formula	symmetry	case	functional	remark	result
Sn2S2SeTe	P3m1	-1% uniaxial strain along [1-100]	r2SCAN+D3(BJ)	-	mean transverse strain 0.314 %
Zr2Co2NiIr	C2/m	-	HSE06	without LO-TO splitting	highest zone-center phonon frequency 324 cm⁻¹
BaLaNO	Cm	-	r2SCAN	doubtful	mean electronic relative permittivity 5.874; long-wavelength refractive index (mean over directions) 2.424
HfSeH2	Pmn2_1	+2% uniaxial strain along [100], other dimensions held	r2SCAN	-	mean distance to the nearest neighbour 2.140 Å; shortest distance from H to its first shell of neighbours 1.999 Å; longest distance from H to its first shell of neighbours 2.198 Å